formula & symmetry & case & theory & d_min(Au–Au) [angstrom] \\
\hline
Mg₄Pd₉AuP₄ & Cm & close pair & r²SCAN & 2.830 \\